DFT results

## an isolated pair of neutral V and La atoms, lowest electronic state found, head-on collision, by centre-of-mass energy
scalar-relativistic r²SCAN results
remark: not checked against measurements
distance of closest approach (at 300 eV): 0.855 Å
distance of closest approach (at 1000 eV): 0.612 Å
distance of closest approach (at 3000 eV): 0.4381 Å

## isolated Co⁰–Hf⁰ atom pair, b = 0 trajectory on the lowest electronic state found, as a function of relative translational energy
scalar-relativistic r²SCAN results
remark: not checked against measurements; r2SCAN's free Co atom has a configuration that isn't the lowest in CCSD(T); lacks spin-orbit coupling, which matters here
distance of closest approach (at 1 eV): 1.575 Å
distance of closest approach (at 3 eV): 1.520 Å
distance of closest approach (at 10 eV): 1.403 Å
distance of closest approach (at 30 eV): 1.246 Å
distance of closest approach (at 100 eV): 1.035 Å